Computed values

[harmonic transition-state theory on r2SCAN+rVV10//rev-vdW-DF2] the reaction N2O* → NO* + N* on Ru(0001) precovered with 2.9 CH2CHCH2 per nm², 1.02 nm² cell (remark: the same calculation in rev-vdW-DF2 missed its lab check on clean surfaces' barriers): log10 k_fwd (s⁻¹) at 200 °C = 10.8, log10 k_fwd (s⁻¹) at 300 °C = 11.2, log10 k_fwd (s⁻¹) at 400 °C = 11.5, log10 of the reverse reaction rate per site in s⁻¹ at unit coverages and 300 °C = -7.5, log10 of the reactive sticking coefficient at 300 °C, neglecting site blocking by the layer = 0.0
[harmonic transition-state theory on rev-vdW-DF2] loss of one H atom from adsorbed CHC to the Ir(100) surface, leaving C2* and H* (remark: this method missed its lab check on barriers): log10 k_fwd (s⁻¹) at 200 °C = 0.0, log10 k_fwd (s⁻¹) at 300 °C = 2.3, log10 k_fwd (s⁻¹) at 400 °C = 3.9, log10 of the reverse reaction rate per site in s⁻¹ at unit coverages and 300 °C = 7.7
[harmonic transition-state theory on optB88-vdW//rev-vdW-DF2] the reaction MoCp2Cl2* → MoCp2Cl* + Cl* on Mo(110) (remark: the same calculation in rev-vdW-DF2 missed its lab check on barriers; it probably has a faster way to split; further bonds break past the saddle): log10 k_fwd (s⁻¹) at 200 °C = 9.6, log10 k_fwd (s⁻¹) at 300 °C = 10.2, log10 k_fwd (s⁻¹) at 400 °C = 10.5, base-10 logarithm of the reactive sticking coefficient at 300 °C = 0.0
[harmonic transition-state theory on RPBE//rev-vdW-DF2] COH(a) → OH(a) + C(a), HfN(100), Hf/N termination: log10 k_fwd (s⁻¹) at 200 °C = 12.4, log10 k_fwd (s⁻¹) at 300 °C = 12.5, log10 k_fwd (s⁻¹) at 400 °C = 12.6, log10 of the reverse reaction rate per site in s⁻¹ at unit coverages and 300 °C = -6.1
[harmonic transition-state theory on rev-vdW-DF2] the reaction CH2NCH2* → CH2NCH* + H* on Al/Cu-terminated η2-CuAl(001) (axes b < c < a) (remark: this method missed its lab check on barriers; only an estimate, as no saddle converged): log10 k_fwd (s⁻¹) at 200 °C = 4.1, log10 k_fwd (s⁻¹) at 300 °C = 5.7, log10 k_fwd (s⁻¹) at 400 °C = 6.8, log10 of the reverse reaction rate per site in s⁻¹ at unit coverages and 300 °C = 9.1
[harmonic transition-state theory on r2SCAN+rVV10//rev-vdW-DF2] surface reaction in which Rh(cod)(Cp)* splits into Rh(cyclo[CCH₂CH₂CHCHCH₂CH₂CH])(Cp)* and H* on a Rh(100) slab, cod: 1,5-cyclooctadiene (remark: the same calculation in rev-vdW-DF2 missed its lab check on barriers; only an estimate, as no saddle converged): log10 k_fwd (s⁻¹) at 200 °C = 7.7, log10 k_fwd (s⁻¹) at 300 °C = 8.5, log10 k_fwd (s⁻¹) at 400 °C = 9.0, base-10 logarithm of the reactive sticking coefficient at 300 °C = 0.0
[harmonic transition-state theory on rev-vdW-DF2] reaction Al(dmap)I* → AlI* + dmap* on Al/Cu-terminated θ-CuAl2(101), dmap: 1-dimethylamino-2-propoxide (remark: this method missed its lab check on barriers): log10 k_fwd (s⁻¹) at 200 °C = -1.4, log10 k_fwd (s⁻¹) at 300 °C = 1.3, log10 k_fwd (s⁻¹) at 400 °C = 3.1, log10 of the reverse reaction rate per site in s⁻¹ at unit coverages and 300 °C = 5.6
[harmonic transition-state theory on r2SCAN+rVV10//rev-vdW-DF2] reaction CO2* → CO* + O* on Ni-terminated δ-Ni2Si(100) (axes b < a < c) precovered with 5.7 CO per nm², supercell area of 1.05 nm² (remark: the same calculation in rev-vdW-DF2 missed its lab check on clean surfaces' barriers; the layer rearranges into a higher form than its reference, and a lower one may exist): log10 k_fwd (s⁻¹) at 200 °C = 5.1, log10 k_fwd (s⁻¹) at 300 °C = 6.1, log10 k_fwd (s⁻¹) at 400 °C = 6.9, log10 of the reverse reaction rate per site in s⁻¹ at unit coverages and 300 °C = -0.3, log10 of the reactive sticking coefficient at 300 °C, neglecting site blocking by the layer = -5.2
[harmonic transition-state theory on r2SCAN+rVV10//rev-vdW-DF2] the reaction Ti(N(CH3)2)2Cl2* → Ti(N(CH3)2)2Cl* + Cl* on Si-terminated C54-TiSi2(111) precovered with 8.8 Si per nm², 1.36 nm² cell (remark: the same calculation in rev-vdW-DF2 missed its lab check on clean surfaces' barriers; DFT didn't follow the whole path; may be too fast, as any rise to the separated fragments isn't counted): log10 k_fwd (s⁻¹) at 200 °C = 6.4, log10 k_fwd (s⁻¹) at 300 °C = 7.7, log10 k_fwd (s⁻¹) at 400 °C = 8.7, base-10 logarithm of the reactive sticking coefficient at 300 °C = -3.4
[harmonic transition-state theory on optB88-vdW//rev-vdW-DF2] dissociation of adsorbed CH₃O into CH₃* and O* on Al-terminated NiAl(100) (remark: the same calculation in rev-vdW-DF2 missed its lab check on barriers): log10 k_fwd (s⁻¹) at 200 °C = -0.8, log10 k_fwd (s⁻¹) at 300 °C = 1.8, log10 k_fwd (s⁻¹) at 400 °C = 3.6, log10 of the reverse reaction rate per site in s⁻¹ at unit coverages and 300 °C = -11.4
[harmonic transition-state theory on rev-vdW-DF2] elementary step WCl₆(ads) + H(ads) → WCl₅(ads) + HCl(ads) on tetragonal WSi₂(112) (Si termination) precovered with 7.2 H nm⁻², supercell area of 1.24 nm² (remark: this method missed its lab check on clean surfaces' barriers; the layer rearranges into a higher form than its reference, and a lower one may exist; a ligand has nearly left the adsorbed molecule; may be too fast, as any rise to the separated fragments isn't counted): common logarithm of the rate constant of the forward reaction in s⁻¹ per site, at 200 °C and unit coverages = -8.0, common logarithm of the rate constant of the forward reaction in s⁻¹ per site, at 300 °C and unit coverages = -4.3, common logarithm of the rate constant of the forward reaction in s⁻¹ per site, at 400 °C and unit coverages = -1.6
[harmonic transition-state theory on r2SCAN+rVV10//rev-vdW-DF2] N(CH₃)₂* dissociation to CH₃NCH₂* and H* on NiSi(010) with mixed Ni/Si termination (indexed with b < a < c) (remark: the same calculation in rev-vdW-DF2 missed its lab check on barriers; the barrier may be too low, as DFT didn't follow the whole path): log10 k_fwd (s⁻¹) at 200 °C = 7.0, log10 k_fwd (s⁻¹) at 300 °C = 8.1, log10 k_fwd (s⁻¹) at 400 °C = 8.8, log10 of the reverse reaction rate per site in s⁻¹ at unit coverages and 300 °C = 1.5